Computed values

With PBEsol+DMFT at 600 K with a fixed double counting, paramagnetic, we obtain for Nb8Co4C9 (space group C2/m, no. 12) (double counting: fixed, bands: pbesol, kelvin: 600) a paramagnet's gap by DMFT of 0.0 eV, a mass enhancement by DMFT of 1.38, an electronic heat capacity coefficient γ by DMFT, per formula unit of 43.8 mJ/(mol K²), a paramagnet's largest lasting local moment along one axis by DMFT of 0.32 μB and a largest instantaneous local moment along one axis by DMFT of 1.66 μB.